Simulation summary

ZrTiW2Si8 in C222, neutral V_W defect, 24-atom supercell / r2SCAN meta-GGA / DOS within ~0.4 eV of EF 0.290 states/eV per atom
LaY4Ag in P4/mmm / HSE06 hybrid DFT / DOS within ~0.4 eV of EF 1.169 states/eV per atom
NbCo4Cu in F-43m, neutral Co_Nb defect, 24-atom supercell / HSE06 hybrid DFT / DOS within ~0.4 eV of EF 0.446 states/eV per atom / DOS spin polarization near EF -24.51 % / net spin magnetisation per cell 29.8 μ_B / maximum spin magnetic moment on a single atom 2.307 μ_B
YScAsTe in Cm / WC / DOS within ~0.4 eV of EF 0.444 states/eV per atom
ZnMn2Te4 in I4_1/amd, Cd_Zn defect, 1 in every 4 substituted / HSE06 hybrid DFT / DOS within ~0.4 eV of EF 0.318 states/eV per atom / DOS spin polarization near EF 92.85 % / net spin magnetisation per cell 32 μ_B / maximum spin magnetic moment on a single atom 4.444 μ_B
γ2-Mn5Al8, Pd_Mn defect (next to 6 Al and 6 Mn), 1 in every 10 substituted / r2SCAN+rVV10 / DOS within ~0.4 eV of EF 0.481 states/eV per atom / DOS spin polarization near EF -28.37 % / net spin magnetisation per cell 26.29 μ_B / maximum spin magnetic moment on a single atom 3.572 μ_B
NbMoSSe3 in Pmm2 / HISS / DOS within ~0.4 eV of EF 0.292 states/eV per atom
CaPtP in P213, neutral N interstitial, 24-atom cell / HSE06 hybrid DFT / DOS within ~0.4 eV of EF 0.289 states/eV per atom